DFT results

When BaSrSi in Pnma (temperature: 300) is calculated with Boltzmann equation in r2SCAN, the average κL (r2SCAN, 300 K) is 1.25 W m⁻¹ K⁻¹, the lowest principal lattice thermal conductivity at 300 K from the phonon Boltzmann equation with r2SCAN force constants is 1.09 W m⁻¹ K⁻¹, the ratio of maximum to minimum directional lattice thermal conductivity at 300 K from the Boltzmann transport equation with the r2SCAN functional is 1.25, the mean phonon Γ/ω at 300 K (r2SCAN BTE) is 2.19 % and the off-diagonal share of the lattice thermal conductivity at 300 K from r2SCAN Boltzmann transport is 8.10 %.